Computed values

| Compound | Symmetry | Case | Theory | Work function [eV] |
|---|---|---|---|---|
| NiCu(100) surface | C2/m | 12.1 Å thick film | revPBE | 4.84 |